Simulation summary

Task: estimate the DFT (r2SCAN) result for diffusion of the pair of substitutional Cu and a vacancy on Rh sites along the Σ5 (310)[001] symmetric tilt grain boundary in CsCl-type RhAl (remark: not checked against measurements).
Answer: defect segregation energy with respect to bulk RhAl (negative = bound) -1.36 eV